First-principles data

Within r²SCAN, Ti2Zr3Si3 [Cmcm, no. 63] (+1% equibiaxial strain in (100), other strain components zero) is found to have a density of states within about 0.4 eV of the Fermi energy of 0.813 states/eV per atom.